Simulation summary

| compound | space group | system | functional | nearest-neighbour distance d_NN of Ce (neighbour: N), charge +1 [Å] | displacement of Ce from the lattice site in charge state +1 [Å] | nearest-neighbour distance d_NN of Ce (neighbour: N), charge 0 [Å] | displacement of Ce from the lattice site in charge state 0 [Å] | nearest-neighbour distance d_NN of Ce (neighbour: N), charge -1 [Å] | displacement of Ce from the lattice site in charge state -1 [Å] |
|---|---|---|---|---|---|---|---|---|---|
| ordered Ga0.125Al0.875N | Cm | Ce incorporated on the Al sublattice, alloy with ordered site occupancy, 4b crystallographic site with 4 adjacent nitrogen atoms, 1.89 Å away on average | r²SCAN | 2.16 | 0.05 | 2.22 | 0.02 | 2.26 | 0.03 |